According to PBEsol, Sn3CuNi2 in R-3c (at the lattice parameters of Sn3CuAg2) has a density of states within about 0.4 eV of the Fermi level of 0.624 states/eV per atom, a shear modulus (Hill average) of 24.80 GPa, a Young's modulus (Hill average) of 59.02 GPa, an elastic constant C11 of 59.24 GPa, an elastic constant C12 of 15.52 GPa and an elastic constant C13 of 18.01 GPa.
At the MACE-MPA-0 (machine-learned potential) level, Zr3Ni4Si3Ge in Imm2 shows a volume of 15 Å³ per atom.